We ran r2SCAN + transition-state theory with a kT/h prefactor on a threefold-coordinated Si atom bonded to two O and one Si near the interface of SiO₂ on Si₀.₇₅Ge₀.₂₅(110) strained to the in-plane lattice constant of Si (1.4 Å into the amorphous SiO2 from interface 1, total charge 0, reaction: Si-F + H2O → Si-OH + HF) (remark: one path at one site in one model; an end point may not be fully relaxed; more than one step, with one saddle converged; not checked against measurements) and found that its log10 of the zero-point-corrected reverse rate per second (at 125 °C) is 1.8 and its log10 of the zero-point-corrected reverse rate per second (at 400 °C) is 6.6.
When a regular Si-O bond near the interface of SiO₂ on Si(001) (0.7 Å into the amorphous SiO2 from interface 1, total charge 0, reaction: among the atoms of Si-O + HF, a step that breaks F-H and forms Si-F and O-H) is calculated with r2SCAN + transition-state theory with a kT/h prefactor (remark: one path at one site in one model; a more direct path may be much lower; not checked against measurements), the log10 of the zero-point-corrected reverse rate per second (at 125 °C) is 9.8 and the log10 of the zero-point-corrected reverse rate per second (at 400 °C) is 11.3.
We ran HSE06 + transition-state theory with a kT/h prefactor on Si dangling-bond defect of the Si_2O≡Si type near the interface of Al₂O₃ on Si(001) (0.6 Å into the Si from interface 1, the upper (001) face of Si against Al2O3, total charge 0, reaction: among the atoms of Si-H + HCl, a step that breaks Si-H and O-H and forms Si-Cl, Al-O and H-H) (remark: one path at one site in one model; a more direct path may be much lower; the products have a lower arrangement; not checked against measurements) and found that its log10 of the zero-point-corrected reverse rate per second (at 125 °C) is 5.1 and its log10 of the zero-point-corrected reverse rate per second (at 400 °C) is 8.5.
When a Ge dangling bond with mixed back-bonding (two Si, one Ge) near SiO₂-covered relaxed Si₀.₂₅Ge₀.₇₅(001) (0.9 Å into the Si0.25Ge0.75 from interface 1, total charge 0, reaction: Ge• + H2O → Ge-OH + H) is calculated with HSE06 + transition-state theory with a kT/h prefactor (remark: one path at one site in one model; the released atom ends up bonded, not free; the products have a lower arrangement; not checked against measurements), the log10 of the zero-point-corrected reverse rate per second (at 125 °C) is 8.3 and the log10 of the zero-point-corrected reverse rate per second (at 400 °C) is 10.4.
We ran HSE06 + transition-state theory with a kT/h prefactor on a V_O centre in the near-interface region of the Al₂O₃/4H-SiC(0001) system (3.4 Å into the amorphous Al2O3 from interface 1, the Si face, (0001), of 4H-SiC against Al2O3, total charge +1, reaction: H in the O vacancy → the vacancy + H on a nearby anion) (remark: one path at one site in one model; may include a change elsewhere in the stack; more than one step, with one saddle converged; the products have a lower arrangement; not checked against measurements) and found that its log10 of the zero-point-corrected reverse rate per second (at 125 °C) is -2.1 and its log10 of the zero-point-corrected reverse rate per second (at 400 °C) is 4.3.
We ran HISS + transition-state theory with a kT/h prefactor on V_O near the Al₂O₃/InP(001) interface (In-terminated InP) (1.1 Å into the amorphous Al2O3 from interface 1, the upper cation-terminated (001) face of InP against Al2O3, total charge +1, reaction: H in the O vacancy → the vacancy + H on a nearby anion) (remark: one path at one site in one model; the products have a lower arrangement; the end differs between HSE06 and r2SCAN; not checked against measurements) and found that its log10 of the zero-point-corrected reverse rate per second (at 125 °C) is 8.4 and its log10 of the zero-point-corrected reverse rate per second (at 400 °C) is 10.5.
We ran HSE06 + transition-state theory with a kT/h prefactor on Si dangling-bond defect of the Si_2O≡Si type near the interface of HfO₂ on Si(001) (0.4 Å into the Si from interface 1, the upper (001) face of Si against HfO2, total charge 0, reaction: Si• + NH3 → Si-NH2 + H) (remark: one path at one site in one model; the bonds that change differ from those named; the released atom ends up bonded, not free; the products have a lower arrangement; not checked against measurements) and found that its log10 of the zero-point-corrected reverse rate per second (at 125 °C) is 8.3 and its log10 of the zero-point-corrected reverse rate per second (at 400 °C) is 10.4.
We ran HISS + transition-state theory with a kT/h prefactor on a C dangling bond (backed by three C, a C on a Si site of the top layer) near the interface of SiO2 on the polar faces of 4H-SiC (model 4) (0.9 Å into the 4H-SiC from interface 1, the Si face, (0001), of 4H-SiC against SiO2, total charge -1, reaction: C-H → bare C + H in a nearby bond) (remark: one path at one site in one model; the bonds that change differ from those named; the products have a lower arrangement; the same calculation in HSE06 missed its lab check) and found that its log10 of the zero-point-corrected reverse rate per second (at 125 °C) is -5.4 and its log10 of the zero-point-corrected reverse rate per second (at 400 °C) is 2.3.
We ran r2SCAN + transition-state theory with a kT/h prefactor on an As DB (backed by 2 Ga) near the Al₂O₃/GaAs(001) interface (As-terminated GaAs) (0.7 Å into the GaAs from interface 1, the upper As-terminated (001) face of GaAs against Al2O3, total charge +1, reaction: As-H + H in a bond of the channel → bare As + H2) (remark: one path at one site in one model; the bonds that change differ from those named; only one step of a longer route, starting from an intermediate; a lower spin state wasn't relaxed; not checked against measurements) and found that its log10 of the zero-point-corrected reverse rate per second (at 125 °C) is -0.2 and its log10 of the zero-point-corrected reverse rate per second (at 400 °C) is 5.4.
When a threefold-coordinated Si atom bonded to two Ge and one O close to the interface between a HfO₂/SiO₂ bilayer and Si₀.₇₅Ge₀.₂₅(001) epitaxially strained to Si (0.4 Å into the Si0.75Ge0.25 from interface 4, the lower (001) face of Si0.75Ge0.25 against SiO2, total charge 0, reaction: Si• + HF → Si-F + H) is calculated with HISS + transition-state theory with a kT/h prefactor (remark: one path at one site in one model; the released atom ends up bonded, not free; an end point may not be fully relaxed; more than one step, with one saddle converged; not checked against measurements), the log10 of the zero-point-corrected reverse rate per second (at 125 °C) is -22.1 and the log10 of the zero-point-corrected reverse rate per second (at 400 °C) is -7.6.
We ran r2SCAN+rVV10 + transition-state theory with a kT/h prefactor on an In dangling bond with two As and two O back-bonds close to the interface between Al₂O₃ and the In-terminated InAs(001) surface (1.0 Å into the InAs from interface 1, the upper cation-terminated (001) face of InAs against Al2O3, total charge 0, reaction: In• + NH3 → In-NH2 + H) (remark: one path at one site in one model; an end point may not be fully relaxed; may include a change elsewhere in the stack; the released atom ends up bonded, not free; not checked against measurements) and found that its log10 of the zero-point-corrected reverse rate per second (at 125 °C) is 1.2 and its log10 of the zero-point-corrected reverse rate per second (at 400 °C) is 6.2.
We ran HSE06 + transition-state theory with a kT/h prefactor on near-interface O vacancy in HfO₂/GaN(0001) (3.0 Å into the amorphous HfO2 from interface 1, the Ga face, (0001), of GaN against HfO2, total charge +1, reaction: H in the O vacancy → the vacancy + H on a nearby anion) (remark: one path at one site in one model; the products have a lower arrangement; not checked against measurements) and found that its log10 of the zero-point-corrected reverse rate per second (at 125 °C) is 9.4 and its log10 of the zero-point-corrected reverse rate per second (at 400 °C) is 11.1.
We ran HISS + transition-state theory with a kT/h prefactor on Si dangling-bond defect of the Si_2O≡Si type near the interface of HfSiO₄ on Si(001) (0.7 Å into the Si from interface 1, the upper (001) face of Si against HfSiO4, total charge 0, reaction: Si-H + HCl → Si-Cl + H2) (remark: one path at one site in one model; the products have a lower arrangement; not checked against measurements) and found that its log10 of the zero-point-corrected reverse rate per second (at 125 °C) is -7.3 and its log10 of the zero-point-corrected reverse rate per second (at 400 °C) is 1.2.
When a Si dangling bond (backed by one Ge, one O and one Si) near the interface of SiO2 on Si0.5Ge0.5(001) strained to Si (0.7 Å into the Si0.5Ge0.5 from interface 2, total charge 0, reaction: Si• + H2O → Si-OH + H) is calculated with LC-ωPBE + transition-state theory with a kT/h prefactor (remark: one path at one site in one model; the bonds that change differ from those named; the released atom ends up bonded, not free; only one step of a longer route, starting from an intermediate; not checked against measurements), the log10 of the zero-point-corrected reverse rate per second (at 125 °C) is 2.1 and the log10 of the zero-point-corrected reverse rate per second (at 400 °C) is 6.7.
When an N vacancy near the interface of pseudomorphic Al0.25Ga0.75N on GaN(0001) (6.0 Å into the Al0.25Ga0.75N from interface 1, the Ga face, (0001), of GaN against Al0.25Ga0.75N, total charge +1, reaction: the N vacancy + H2 → 2 H on its cations) is calculated with r2SCAN + transition-state theory with a kT/h prefactor (remark: one path at one site in one model; the H2 is bound to the site; not checked against measurements), the log10 of the zero-point-corrected reverse rate per second (at 125 °C) is -9.8 and the log10 of the zero-point-corrected reverse rate per second (at 400 °C) is -0.3.
We ran HISS + transition-state theory with a kT/h prefactor on an O vacancy near the interface of GeO2 on Ge(001) (5.1 Å into the amorphous GeO2 from interface 2, total charge 0, reaction: Ge-Ge + a free H atom → Ge• + H-Ge, or a bridge of H) (remark: one path at one site in one model; not checked against measurements) and found that its log10 of the zero-point-corrected reverse rate per second (at 125 °C) is -15.1 and its log10 of the zero-point-corrected reverse rate per second (at 400 °C) is -3.4.